Simulation summary

r2SCAN gives monoclinic SnSi₅Ge₆ [Pm, No. 6] (sheared by +5.4% between the [010] and [100] axes) a ΔE vs. the undeformed cell of 12.19 meV/atom and a σ_shear of 3.212 GPa.